First-principles data

* TiSiC$_{2}$ in P6$_{3}$mc, (11$\bar{2}$0) slab, 6.4 Å thick layer: PBE mean distance to the nearest neighbour 1.877 Å, distance between the film's outermost nuclei 4.964 Å, shortest distance between two atoms 1.795 Å
* CsTlClI in P4mm, neutral I vacancy defect, 32-site supercell: r2SCAN theoretical widest gap near the Fermi level 2.038 eV, theoretical gap between filled and empty levels 0.000 eV
* RuNi$_{2}$Si$_{6}$ in Immm: PBE volume 14 Å³ per atom
* Zr$_{2}$NbMoC$_{4}$ in C2/m, (0 1 0) slab, 8.0 Å thick layer: r2SCAN density of states within about 0.2 eV of the Fermi level 0.362 states/eV per atom
* Zr$_{4}$CdAlC$_{2}$ in P$\bar{6}$m2, Ga atom occupying an Al lattice site, -0.75% (0001) epitaxial strain, dopant fraction 1/4: PBE lattice constant a 3.296 Å, lattice constant c 15.04 Å, mean distance from the doped site to its 12 nearest neighbours 3.167 Å, change in volume per atom -0.252 %
* InGa$_{2}$AsSb$_{2}$ in P3m1: PBEsol lattice constant a 4.320 Å, lattice constant c 10.56 Å, density 5.571 g/cm³, mean distance to the nearest neighbour 2.583 Å, shortest distance between two atoms 2.463 Å
* HfZrN2I2 in R3m, neutral Zr vacancy, 24-atom cell: PBE+D3(BJ) mean outward shift of the defect site's first shell of neighbours 0.170 Å, largest shift of a host atom 0.181 Å
* Ge in P4$_{3}$2$_{1}$2, (0 0 1) slab, 7.2 Å slab, dangling bonds saturated with H: HSE06 theoretical smallest direct gap 2.151 eV